| Crystal | Method | Remark | Energy change on adsorbing a free atom at the step's foot (negative if bound) [eV] |
|---|---|---|---|
| single Mo adatom at a triangular-microfacet step edge (B step) on the (111) face of Rh | r²SCAN+rVV10 | this method missed its lab check on metal adatoms; the adatom is metastable, as it's lower once it enters or rearranges the surface; the slab's magnetism may be an artefact | -5.522 |
| a single Cu adatom at a B step (with a triangular microfacet) of Ir(111) | r²SCAN+rVV10 | this method missed its lab check on metal adatoms; the program warned about an electronic state | -4.359 |
| isolated Ta adatom at a close-packed step edge of Mo(110) | r²SCAN+rVV10 | this method missed its lab check on metal adatoms; the slab's magnetism may be an artefact | -7.953 |
| a single Ru adatom at an A step (with a square microfacet), with Al in every third site of its edge, of Ru(0001) | RPBE | the same calculation in r2SCAN+rVV10 missed its lab check on metal adatoms; the added element's arrangement is assumed | -5.702 |
| stepped Cu(100) with a single Cu adatom and a close-packed step having Bi at every second edge position | r²SCAN+rVV10 | this method missed its lab check on metal adatoms; the adatom is metastable, as it's lower once it enters or rearranges the surface; the added element's arrangement is assumed | -3.763 |